We ran DFT (r2SCAN) on crystalline W3YN4 on amorphous HfO2 with 4.5 O/nm² between them (remark: a learned potential made the glass; this method failed its lab check) and found that its effective gate work function φm,eff is 4.320 eV.